Computed values

Q: What does DFT-r2SCAN give for orthorhombic Sc4PAsBi2 (Imma, #74)?
A: The cell length a is 8.017 angstrom, the unit-cell parameter b is 11.42 angstrom, the cell length c is 8.144 angstrom, the density is 6.266 g/cm3, the mean nearest-neighbour (NN) spacing is 2.787 angstrom and the avg. distance from Bi to its 6 NNs is 2.929 angstrom.

Q: What does DFT-r2SCAN give for Ba5SrMg4 (P4/mmm)?
A: The cell length a is 4.386 angstrom and the cell length c is 23.94 angstrom.

Task: estimate the DFT-r2SCAN result for substitutional cesium on the barium site (Cs_Ba) in tetragonal BaCu2O2 (I41/amd, #141) (substituted fraction x = 1/6).
Answer: cell length a 5.803 angstrom, cell length c 10.02 angstrom, ⟨d_NN⟩ (dopant site, 6-fold coordination) 3.085 angstrom and lattice volume change on a per-atom basis 2.501 %

Task: estimate the DFT-PBEsol result for tetragonal Ti3IrCo2 (P4/mmm, #123).
Answer: cell length a 2.941 angstrom and cell length c 9.256 angstrom

Task: estimate the DFT-r2SCAN result for tetragonal ordered In0.5Al0.5Sb (P-4m2, #115).
Answer: cell length a 4.498 angstrom and cell length c 12.73 angstrom

Q: What does DFT-r2SCAN give for monoclinic KAlS2 (C2, #5)?
A: The cell length a is 12.12 angstrom, the unit-cell parameter b is 7.044 angstrom and the cell length c is 5.830 angstrom.

Q: What does DFT-r2SCAN give for substitutional beryllium on the gallium site (Be_Ga) in tetragonal silver gallium telluride (I-42d, #122) (substituted fraction x = 1/8)?
A: The cell length a is 6.311 angstrom, the cell length c is 12.07 angstrom, the ⟨d_NN⟩ (dopant site, 4-fold coordination) is 2.466 angstrom and the lattice volume change on a per-atom basis is -1.952 %.

Task: estimate the DFT-r2SCAN result for tetragonal BaFeP (P4/nmm, #129).
Answer: cell length a 3.835 angstrom, cell length c 10.10 angstrom, density 5.010 g/cm3, mean nearest-neighbour (NN) spacing 2.548 angstrom and minimum nearest-neighbour distance 2.204 angstrom

Q: What does DFT-PBEsol give for monoclinic Fe2PtPd (P2/m, #10)?
A: The cell length a is 5.364 angstrom, the unit-cell parameter b is 2.681 angstrom and the cell length c is 7.872 angstrom.

Q: What does DFT-r2SCAN give for substitutional platinum on the aluminum site (Pt_Al) in H-phase Ti2AlN (doped with 5.56% platinum)?
A: The cell length a is 2.977 angstrom, the cell length c is 13.62 angstrom, the ⟨d_NN⟩ (dopant site, 12-fold coordination) is 2.867 angstrom and the lattice volume change on a per-atom basis is 0.043 %.

Q: What does DFT-r2SCAN give for substitutional boron on the carbon site (B_C) (site 2 of 2) in monoclinic Hf4Ti2Al3C3 (C2/c, #15) (substituted fraction x = 1/6)?
A: The cell length a is 9.648 angstrom, the unit-cell parameter b is 5.571 angstrom, the cell length c is 14.46 angstrom, the ⟨d_NN⟩ (dopant site, 6-fold coordination) is 2.260 angstrom and the lattice volume change on a per-atom basis is 1.209 %.

Task: estimate the DFT-HSE06 result for substitutional tellurium on the chlorine site (Te_Cl) (4-fold site) in tetragonal potassium magnesium chloride (P4/mbm, #127) (substituted fraction x = 1/24).
Answer: cell length a 7.018 angstrom, cell length c 5.099 angstrom, ⟨d_NN⟩ (dopant site, 2-fold coordination) 2.782 angstrom and lattice volume change on a per-atom basis 2.650 %